Computed values

In5Ga2P5As2 (#44), neutral vacancy on the In sublattice (site 4 of 5), supercell size: 28 atoms / r²SCAN / average outward breathing displacement of the defect's nearest neighbours: -0.124 Å / largest displacement magnitude among host-lattice atoms: 0.163 Å
BaP2O4H4 (#68), neutral vacancy on the H sublattice, supercell size: 44 atoms / r²SCAN+D3(BJ) / average outward breathing displacement of the defect's nearest neighbours: -0.083 Å / largest displacement magnitude among host-lattice atoms: 0.163 Å
Hf3S2SeTe3 (#8), neutral vacancy on the Te sublattice (site 3 of 3), supercell size: 27 atoms / r²SCAN+D3(BJ) / average outward breathing displacement of the defect's nearest neighbours: 0.318 Å / largest displacement magnitude among host-lattice atoms: 0.331 Å
Sn4Ge3 (#1), neutral vacancy on the Ge sublattice (site 1 of 6), supercell size: 28 atoms / r²SCAN (remark: doubtful: a label or description may not fit the structure that was computed) / average outward breathing displacement of the defect's nearest neighbours: -0.528 Å